Simulation summary

When one impact of a neutral 25 eV H atom on Si(100)-(2×1) surface with all dimers doubly occupied by H (one per dimer atom) (incident along the normal, on a line that passes 1.92 Å from Si 1.2 Å below the top and 0.14 Å from Si 2.5 Å below the top, slab at 0 K) is calculated with r2SCAN molecular dynamics (remark: not checked against measurements; the pseudopotentials make the closest collision's repulsion too low; one trajectory, not a mean), the KE of reflected H is 20.14 eV, the fraction of incident energy retained by the reflected H is 80.6 %, the off-normal exit angle of the reflected H projectile is 16 deg and the deflection angle of the reflected H from its incoming direction is 164 deg.